Calculated properties

Calculations on a Cl atom (bonded to Si of the surface) of reacted SiH3Cl (split into SiH3 (on Ni and Si) and Cl (on Si)) on bare NiSi(010), in the setting Pnma, whose b is the shortest axis (coverage 0.89 per nm²) with PBEsol ΔSCF on r2SCAN+rVV10 geometries (remark: its lab check passed, but had no case like this; the thin slab distorts; the surface is metastable, as it has a lower form; other products may be lower) yield a Cl 2p3/2 core-electron binding energy (CEBE) from E_F on a scale anchored to one measured line of 198.78 eV.

Calculations on a C atom (bonded to 3 H and N; one of 8 alike) of intact adsorbed Hf(NMe2)4 on bare β-Si₃N₄ (0001) surface (areal coverage of 0.67 per square nanometer) with r2SCAN ΔSCF on r2SCAN+rVV10 geometries (remark: its lab check passed, but had no case like this; the surface is metastable, as it has a lower form; partly dissociated, with a bond stretched by over 18%) yield a C 1s binding energy (referenced to the vacuum level of the adsorbate-free surface, calibrated to one measured line) of 291.22 eV.

With harmonic transition-state theory on optB88-vdW//rev-vdW-DF2, we obtain for Al(CH₃)₃Cl* → Al(CH₃)₂Cl* + CH₃* on Rh(111) (remark: the same calculation in rev-vdW-DF2 missed its lab check on barriers; a pose with a barely broken bond is lower; an earlier saddle may be higher) a decadic logarithm of the forward rate coefficient in s⁻¹ at 200 °C of 12.6, a decadic logarithm of the forward rate coefficient in s⁻¹ at 300 °C of 12.7 and a decadic logarithm of the forward rate coefficient in s⁻¹ at 400 °C of 12.8.

Calculations on Ni(EtCp)2 adsorbed on Ni(111) with detailed balance with unit sticking on optB88-vdW//rev-vdW-DF2 (remark: the same calculation in rev-vdW-DF2 missed its lab check on binding energies) yield a log10 of the desorption rate constant in s⁻¹ at 200 °C of -2.2, a log10 of the desorption rate constant in s⁻¹ at 300 °C of 1.5 and a log10 of the desorption rate constant in s⁻¹ at 400 °C of 4.1.